Computed values

Q: What does r2SCAN+rVV10 give for Mo2 S1 Se3 (space group Cm) (pressure: 0.5 GPa)?
A: The distance from Se to its farthest first-shell neighbor is 2.639 angstrom and the relative volume change is -1.574 %.

Q: What does r2SCAN give for O2 Sb2 Se1 (space group Immm) (pressure: 1.5 GPa)?
A: The distance from Se to its farthest first-shell neighbor is 2.854 angstrom and the relative volume change is -1.715 %.